DFT results

solid Rh(C15H23Si2)(cod) (C15H23Si2 has SMILES C[Si](C)(C)c1cc([Si](C)(C)C)[c-]2ccccc12), hypothetical molecular crystal built by substitution into the Co analogue's structure, P21/c, 4 f.u. per primitive cell by rev-vdW-DF2 => average Rh-C bond distance 2.211 Å, minimum intermolecular H–H distance 2.10 Å, closest approach of carbon and hydrogen atoms in different molecules 2.71 Å, minimum intermolecular C–C distance 3.43 Å
ZrO₂ in the polar orthorhombic Pca2_1 structure with Y replacing 6.25% and Ce replacing 3.12% of the cations, charge-balanced by vacancies on 1.56% of the O sites, zero external stress, one Zr₂₉Y₂CeO₆₃ SQS supercell, one domain, index 1 for the long axis and 3 for the polar axis, pointing along P relative to fluorite by r²SCAN+rVV10 (remark: not checked against measurements) => elastic tensor component C11 353 GPa, elastic tensor component C22 372 GPa, elastic tensor component C33 369 GPa, elastic tensor component C23 125 GPa, elastic tensor component C13 114 GPa, elastic tensor component C12 142 GPa
first intermediate in the aqueous cleavage of the Ge-Ge bond of GeF3-GeH3 (a cluster model of germanium) by water, 3 further explicit waters, in pure water, associative path; at this point: adduct by B3LYP-D4/C-PCM => internuclear distance of the scissile Ge–Ge bond to the leaving group 2.447 Å, length of the new Ge-O bond 2.090 Å, angle of the new bond relative to the bond to the leaving group 93 °
F on O's site in amorphous In-Ga-Zn oxide (In:Ga:Zn = 1:4:1), at an O site originally bonded to Ga at 1.80 Å, Ga at 1.81 Å, Ga at 2.03 Å, Fermi level at the conduction band minimum, against ½F2 and ½O2 by HSE06 (remark: a learned potential made the glass; not checked against measurements; one site in one model) => formation energy in charge state +1 -0.43 eV
gas-phase dissociation InH(NEt2)⁻ → InH + NEt2⁻ by ωB97M-V//ωB97X-D3(BJ) (remark: not checked against measurements) => 0 K dissociation energy 2.04 eV
pristine Ru(0001), reaction Ru(tmm)(CO)3 → Ru(tmm)(CO)2* + CO* (Ru(tmm)(CO)3 = tricarbonyl(trimethylenemethane)ruthenium) at a full inhibitor layer of benzaldehyde (bound by benzaldehyde → C7H5O* + ½ H2; 2.5 per nm²), 1.57 nm² surface unit cell, gas-phase pressure of 10 Pa by transition-state theory on rev-vdW-DF2//r²SCAN+rVV10 (remark: not checked against measurements; from a constrained structure, not a true saddle; other bonds change too; the inhibitors move aside, over an unknown barrier; the top may be a constrained point on the way into the layer; with estimated vibrations) => log k (base 10, k in s⁻¹) for the surface reaction from the adsorbed state at 250 °C -11.9
single Mo adatom on 1L-MoTe₂ by PBEsol (remark: the same calculation in r2SCAN+rVV10 missed its lab check on metal adatoms; the adatom is metastable, as it's lower once it enters or rearranges the surface; functionals disagree on its spin) => adatom adsorption energy, E_ads = E(slab+atom) − E(slab) − E(atom) -1.484 eV
P42/nmc tetragonal ZrO₂ containing 9.38% aluminum and 9.38% vanadium on the metal sites, σ = 0, single SQS configuration, Zr₂₆Al₃V₃O₆₄ by HSE06 (remark: not checked against measurements; the tetragonal cell is distorted, and is tetragonal only on average; the cell is held, and may deform if free) => mean optical dielectric constant 4.68
Cl⁺ fragment ion production via e⁻ + COCl₂ → ClCO + Cl⁺ + 2e⁻ in the gas phase by ωB97M-V//ωB97X-D3(BJ) (remark: not checked against measurements) => 0 K thermochemical limit for the reaction 16.28 eV
bare (100)-oriented MgO substrate, etch step *MgBr + HBr(g) → *MgBr-Br + H (on 1 O) (HBr splitting its H-Br bond; once the site has reacted with 1 HBr), cell area 1.41 nm² by r²SCAN+rVV10 (remark: not checked against measurements; a barrierless path may exist; a lower path may exist) => forward barrier from the adsorbed state 0.30 eV, relative TS energy (separated reactants = 0) -0.42 eV
monoclinic gallium sesquioxide, Hf–vacancy complex (HfGa–VGa), in the lowest-lying minimum on its diffusion path by PBEsol (remark: depends on the cell's size; not checked against measurements) => defect relaxation volume in charge state -2 at EF = E_VBM 8.7 Å3, relaxation volume in charge state -2 with the Fermi level at the conduction band minimum -5.9 Å3
otherwise chlorine-terminated Si(001)-2×1 surface, reaction Ge2H6(g) → Ge2H5* + H* (dissociative adsorption) at the two atoms of one dimer (bare Si and bare Si), cell area 2.36 nm² by r²SCAN+rVV10 (remark: its k-points omit Γ, so the gap may be too wide) => E_HOMO (slab, vs. vacuum, before reaction) -6.07 eV, lowest unoccupied eigenvalue of the slab prior to the step (E_vac = 0) -4.90 eV